Calculated properties

Calculations on an In atom (with a share of the trapped electrons; neighbours O at 2.10, 2.30 and 2.33 Å; nearest metal Zn at 2.58 Å; 3.13 Å from the defect) at interstitial H (charge -1; as a hydroxyl; nearest metals Zn at 2.3 Å, Zn at 2.4 Å, Zn at 2.5 Å, In at 2.8 Å and Zn at 3.0 Å) in amorphous In-Zn mixed oxide with a molar In-to-Zn ratio of 1:2 with HSE06 on r2SCAN geometries (remark: such values missed their lab check, which had only other elements; a learned potential made the glass; metals trap two of the electrons, and in HSE06 such forms are almost never as stable as charge +1) yield a quadrupole coupling C_Q of ¹¹⁵In of -527 MHz and a field-gradient asymmetry η of 0.36.
With HSE06 on r2SCAN geometries, we obtain for an In atom (bonded to 6 O; 2.74 Å from the defect) at interstitial H (charge +1; as a hydroxyl; nearest metals In at 2.6 Å, In at 2.7 Å, In at 2.7 Å, In at 3.0 Å and Ga at 3.0 Å) in amorphous In-Ga mixed oxide with a molar In-to-Ga ratio of 1:1 (remark: such values missed their lab check, which had only other elements; a learned potential made the glass; includes a lasting rearrangement of the glass) a quadrupole coupling C_Q of ¹¹⁵In of -189 MHz.
With r2SCAN, we obtain for an In atom (bonded to 6 O at 2.09 to 2.33 Å) in amorphous indium gallium zinc oxide with an atomic ratio of In:Ga:Zn = 4:2:3 (pristine, quenched model 3) (remark: such values missed their lab check, which had only other elements; a learned potential made the glass) a quadrupole coupling C_Q of ¹¹⁵In of 214 MHz and a field-gradient asymmetry η of 0.75.
With HSE06 on r2SCAN geometries, we obtain for an In atom (with a share of the trapped electrons; neighbours O at 2.14, 2.14 and 2.29 Å; nearest metal Zn at 2.63 Å; 3.89 Å from the defect) at interstitial H (charge -1; as a hydroxyl; nearest metals Zn at 2.3 Å, Zn at 2.4 Å, In at 2.5 Å, Zn at 2.8 Å and Zn at 3.1 Å) in amorphous indium gallium zinc oxide with an atomic ratio of In:Ga:Zn = 1:1:2 (remark: such values missed their lab check, which had only other elements; a learned potential made the glass; metals trap two of the electrons, and in HSE06 such forms are almost never as stable as charge +1) a quadrupole coupling C_Q of ¹¹⁵In of -301 MHz and a field-gradient asymmetry η of 0.77.
Calculations on an In atom (bonded to 6 O at 2.09 to 2.27 Å) in amorphous indium gallium zinc oxide with an atomic ratio of In:Ga:Zn = 2:1:1 (pristine, quenched model 7) with LAK on r2SCAN geometries (remark: such values missed their lab check, which had only other elements; a learned potential made the glass) yield a quadrupole coupling C_Q of ¹¹⁵In of -111 MHz.
With LAK on r2SCAN geometries, we obtain for an In atom (bonded to 4 O; to 5 O without the defect; 2.06 Å from the defect) at an O vacancy (charge 0; the missing O was bonded to 1 In, 1 Ga and 1 Zn; nearest metals Ga at 1.5 Å, Zn at 1.7 Å, In at 2.1 Å, Ga at 2.8 Å and Ga at 3.3 Å) in a-InGaZnO4 (low density, 5.53 g/cc) (remark: such values missed their lab check, which had only other elements; a learned potential made the glass) a quadrupole coupling C_Q of ¹¹⁵In of 163 MHz.
With r2SCAN, we obtain for an In atom (bonded to 5 O; 3.82 Å from the defect) at interstitial H (charge +1; as a hydroxyl; nearest metals Zn at 2.4 Å, Zn at 2.4 Å, In at 2.7 Å, In at 2.8 Å and In at 2.8 Å) in amorphous indium gallium zinc oxide with an atomic ratio of In:Ga:Zn = 2:1:3 (remark: such values missed their lab check, which had only other elements; a learned potential made the glass) a quadrupole coupling C_Q of ¹¹⁵In of -310 MHz and a field-gradient asymmetry η of 0.11.
Calculations on an In atom (bonded to 6 O; 3.55 Å from the defect) at an O vacancy (charge +2; the missing O was bonded to 2 In and 1 Ga; nearest metals In at 2.4 Å, Ga at 2.6 Å, Ga at 2.8 Å, In at 3.0 Å and Ga at 3.2 Å) in amorphous indium gallium zinc oxide with an atomic ratio of In:Ga:Zn = 1:2:1 with HSE06 on r2SCAN geometries (remark: such values missed their lab check, which had only other elements; a learned potential made the glass) yield a quadrupole coupling C_Q of ¹¹⁵In of -150 MHz.
With r2SCAN, we obtain for an In atom (neighbours O at 2.11, 2.14, 2.17, 2.17 and 2.30 Å; nearest metal Zn at 3.00 Å; 2.15 Å from the defect) at an O vacancy (charge +2; the missing O was bonded to 4 In; nearest metals In at 2.1 Å, In at 2.2 Å, In at 2.4 Å, In at 2.8 Å and In at 3.6 Å) in amorphous In-Zn mixed oxide with a molar In-to-Zn ratio of 5:1 (remark: such values missed their lab check, which had only other elements; a learned potential made the glass) a quadrupole coupling C_Q of ¹¹⁵In of 281 MHz and a field-gradient asymmetry η of 0.64.
With r2SCAN, we obtain for an In atom (bonded to 6 O; 3.61 Å from the defect) at an O vacancy (charge +2; the missing O was bonded to 3 In; nearest metals In at 2.5 Å, In at 2.9 Å, In at 3.2 Å, In at 3.6 Å and In at 3.8 Å) in In2O3 with an amorphous structure (remark: such values missed their lab check, which had only other elements; a learned potential made the glass; includes a lasting rearrangement of the glass; the sign means little, as η is near 1) a quadrupole coupling C_Q of ¹¹⁵In of -149 MHz and a field-gradient asymmetry η of 0.91.
Calculations on an In atom (bonded to 6 O at 2.10 to 2.26 Å) in amorphous indium gallium zinc oxide with an atomic ratio of In:Ga:Zn = 10:1:1 (pristine, quenched model 2) with r2SCAN with semicore states (remark: such values missed their lab check, which had only other elements; a learned potential made the glass) yield a quadrupole coupling C_Q of ¹¹⁵In of -132 MHz.
Calculations on an In atom (bonded to 5 O; 3.63 Å from the defect) at interstitial H (charge +1; as a hydroxyl; nearest metals Ga at 2.4 Å, In at 2.7 Å, Ga at 2.8 Å, Ga at 3.0 Å and In at 3.2 Å) in amorphous In-Ga oxide (In:Ga = 2:1) with HSE06 on r2SCAN geometries (remark: such values missed their lab check, which had only other elements; a learned potential made the glass) yield a quadrupole coupling C_Q of ¹¹⁵In of 269 MHz.
Calculations on an In atom (bonded to 5 O; to 6 O without the defect; 2.55 Å from the defect) at an O vacancy holding one H (charge -1; as H on metal; the missing O was bonded to 3 In and 1 Zn; nearest metals Ga at 1.7 Å, In at 1.7 Å, In at 2.5 Å, In at 2.9 Å and Zn at 3.2 Å) in amorphous In-Ga-Zn oxide (In:Ga:Zn = 4:1:1) with HSE06 on r2SCAN geometries (remark: such values missed their lab check, which had only other elements; a learned potential made the glass; metals trap two of the electrons, and in HSE06 such forms are almost never as stable as charge +1) yield a quadrupole coupling C_Q of ¹¹⁵In of 419 MHz.
With LAK on r2SCAN geometries, we obtain for an In atom (bonded to 6 O; 3.97 Å from the defect) at an O vacancy (charge 0; the missing O was bonded to 3 Ga; nearest metals Ga at 1.4 Å, Ga at 1.5 Å, Ga at 2.3 Å, Ga at 2.7 Å and Ga at 3.4 Å) in amorphous In-Ga oxide (In:Ga = 1:5) (remark: such values missed their lab check, which had only other elements; a learned potential made the glass; includes a lasting rearrangement of the glass) a quadrupole coupling C_Q of ¹¹⁵In of -155 MHz.
With HSE06 on r2SCAN geometries, we obtain for an In atom (with a share of the trapped electrons; neighbours O at 2.10, 2.12, 2.29 and 2.55 Å; nearest metal In at 2.84 Å; 2.72 Å from the defect) at interstitial H (charge -1; as a hydroxyl; nearest metals Ga at 2.4 Å, In at 2.6 Å, Zn at 2.7 Å, In at 2.7 Å and In at 2.9 Å) in amorphous In-Ga-Zn oxide (In:Ga:Zn = 3:1:2) (remark: such values missed their lab check, which had only other elements; a learned potential made the glass; metals trap two of the electrons, and in HSE06 such forms are almost never as stable as charge +1; includes a lasting rearrangement of the glass) a quadrupole coupling C_Q of ¹¹⁵In of 331 MHz and a field-gradient asymmetry η of 0.66.
With LAK on r2SCAN geometries, we obtain for an In atom (bonded to 5 O; 3.91 Å from the defect) at an O vacancy (charge 0; the missing O was bonded to 1 In and 3 Zn; nearest metals In at 1.5 Å, Zn at 1.7 Å, Zn at 2.4 Å, Zn at 2.4 Å and In at 3.4 Å) in amorphous In-Zn mixed oxide with a molar In-to-Zn ratio of 1:1 (remark: such values missed their lab check, which had only other elements; a learned potential made the glass) a quadrupole coupling C_Q of ¹¹⁵In of 261 MHz.
Calculations on an In atom (bonded to 6 O at 2.08 to 2.33 Å) in amorphous In-Ga mixed oxide with a molar In-to-Ga ratio of 3:1 (pristine, quenched model 2) with r2SCAN (remark: such values missed their lab check, which had only other elements; a learned potential made the glass) yield a quadrupole coupling C_Q of ¹¹⁵In of 304 MHz and a field-gradient asymmetry η of 0.51.
Calculations on an In atom (bonded to 6 O; 3.32 Å from the defect) at an O vacancy (charge 0; the missing O was bonded to 1 In and 3 Zn; nearest metals Zn at 1.7 Å, Zn at 1.8 Å, In at 2.0 Å, Zn at 2.4 Å and In at 3.3 Å) in amorphous In-Zn mixed oxide with a molar In-to-Zn ratio of 1:3 with r2SCAN (remark: such values missed their lab check, which had only other elements; a learned potential made the glass; the sign means little, as η is near 1) yield a quadrupole coupling C_Q of ¹¹⁵In of 139 MHz and a field-gradient asymmetry η of 0.94.
Calculations on an In atom (with a share of the trapped electrons; neighbours O at 2.10, 2.14, 2.21 and 2.57 Å; nearest metal Ga at 2.67 Å; 1.56 Å from the defect) at an O vacancy holding one H (charge -1; as H on metal; the missing O was bonded to 1 In and 2 Ga; nearest metals Ga at 1.5 Å, In at 1.6 Å, Ga at 2.3 Å, Ga at 3.3 Å and Zn at 3.6 Å) in amorphous indium gallium zinc oxide with an atomic ratio of In:Ga:Zn = 1:4:1 with r2SCAN (remark: such values missed their lab check, which had only other elements; a learned potential made the glass; metals trap two of the electrons, and in HSE06 such forms are almost never as stable as charge +1) yield a quadrupole coupling C_Q of ¹¹⁵In of -292 MHz and a field-gradient asymmetry η of 0.45.
With LAK on r2SCAN geometries, we obtain for an In atom (bonded to 5 O; to 6 O without the defect; 2.29 Å from the defect) at an O vacancy (charge 0; the missing O was bonded to 1 In and 3 Zn; nearest metals Zn at 1.5 Å, Zn at 1.7 Å, Zn at 1.8 Å, In at 2.3 Å and Zn at 3.3 Å) in amorphous indium gallium zinc oxide with an atomic ratio of In:Ga:Zn = 1:1:4 (remark: such values missed their lab check, which had only other elements; a learned potential made the glass) a quadrupole coupling C_Q of ¹¹⁵In of -387 MHz.
With LAK on r2SCAN geometries, we obtain for an In atom (bonded to 5 O; to 6 O without the defect; 2.38 Å from the defect) at an O vacancy (charge +2; the missing O was bonded to 4 In; nearest metals In at 2.4 Å, In at 2.6 Å, In at 2.6 Å, In at 2.7 Å and Ga at 3.8 Å) in amorphous indium gallium zinc oxide with an atomic ratio of In:Ga:Zn = 3:2:1 (remark: such values missed their lab check, which had only other elements; a learned potential made the glass) a quadrupole coupling C_Q of ¹¹⁵In of 248 MHz.
With LAK on r2SCAN geometries, we obtain for an In atom (bonded to 5 O; 3.27 Å from the defect) at interstitial H (charge +1; as a hydroxyl; nearest metals In at 2.4 Å, In at 2.6 Å, Ga at 2.7 Å, In at 3.1 Å and In at 3.3 Å) in amorphous indium gallium zinc oxide with an atomic ratio of In:Ga:Zn = 2:2:1 (remark: such values missed their lab check, which had only other elements; a learned potential made the glass; includes a lasting rearrangement of the glass; the sign means little, as η is near 1) a quadrupole coupling C_Q of ¹¹⁵In of 181 MHz.